Calculated properties

Compound	Space group	Functional	Result
Ca2AgSn2	C2/m, #12	r2SCAN	resistivity × MFP, worst axis 43.8 ×10⁻¹⁶ Ω m²
Li2Cu5Si4O14	P-1, #2	r2SCAN	C44 71.4 GPa; C55 52.8 GPa; C66 62.7 GPa; C14 -1.6 GPa; C15 -9.9 GPa; C16 40.8 GPa